| Formula | System | Functional | Result |
|---|---|---|---|
| intermediate in the aqueous cleavage of the Si-O bond of Si(NH2)3-OSiH3 (a cluster model of silicon oxynitride) by F⁻ | 3 further explicit waters, etchant at 1 mol/L, associative path; at this point: adduct | B3LYP-D4/C-PCM | Si-O bond distance (bond to the leaving group) 1.777 Å; Si–F distance to the incoming group 1.770 Å; angle between the newly formed bond and the leaving-group bond 180 deg |
| intermediate in the aqueous cleavage of the Si-O bond of Si(OCH3)2(CH=CH2)-OCH3 by acid hydrolysis with H3O⁺ | 3 further explicit waters, etchant at 1 mol/L, associative path; at this point: adduct | B3LYP-D4/C-PCM | Si-O bond distance (bond to the leaving group) 2.089 Å |
| 2nd TS for Si-O cleavage with NH2O⁻(aq) as the etching species and the Si(OSiH3)2F-OSiH3 cluster standing in for SiO2 | 3 further explicit waters, etchant at 1 mol/L, associative path; at this point: Si-O forms | B3LYP-D4/C-PCM | Si-O bond distance (bond to the leaving group) 1.725 Å; magnitude of the unstable-mode frequency 64 cm^-1; interatomic distance r(Si-O) for the developing bond 2.768 Å; ∠(forming bond, bond to LG) 79 deg |
| the second intermediate in the aqueous cleavage of the Si-O bond of Si(CH=CH2)(OH)2-OSiH3 (a cluster model of a low-k film or a silane's monolayer) by H3PO4 | 3 further explicit waters, etchant at 1 mol/L, associative path; at this point: adduct | B3LYP-D4/C-PCM | Si-O bond distance (bond to the leaving group) 2.006 Å |
| second intermediate in the aqueous cleavage of the Si-O bond of Si(C2H5)(OH)2-OSiH3 (a cluster model of a low-k film or a silane's monolayer) by HF with H3O⁺ | 3 further explicit waters, etchant at 1 mol/L, its parts already together, associative path; at this point: adduct | B3LYP-D4/C-PCM | Si-O bond distance (bond to the leaving group) 1.943 Å; Si–F distance to the incoming group 1.692 Å; angle between the newly formed bond and the leaving-group bond 170 deg |
| the second transition state in the aqueous cleavage of the Si-O bond of Si(OSiH3)F2-OSiH3 (a cluster model of SiO2) by HF with acetic acid | 3 further explicit waters, etchant at 1 mol/L, its parts already together, associative path; at this point: Si-O breaks and H transfer | B3LYP-D4/C-PCM | Si-O bond distance (bond to the leaving group) 2.247 Å; magnitude of the unstable-mode frequency 175 cm^-1 |
| first intermediate in the aqueous cleavage of the Si-O bond of Si(OH)3-OH by HF2⁻ with NH4⁺ | 3 further explicit waters, etchant at 1 mol/L, its parts already together, associative path; at this point: adduct | B3LYP-D4/C-PCM | Si-O bond distance (bond to the leaving group) 1.752 Å; Si–F distance to the incoming group 1.748 Å; angle between the newly formed bond and the leaving-group bond 178 deg |
| the third transition state in the aqueous cleavage of the Si-O bond of Si(OH)2F-OSiH3 (a cluster model of SiO2) by NH3 | 3 further explicit waters, etchant at 1 mol/L, associative path; at this point: 3 H transfers | B3LYP-D4/C-PCM | Si-O bond distance (bond to the leaving group) 1.806 Å; magnitude of the unstable-mode frequency 610 cm^-1 |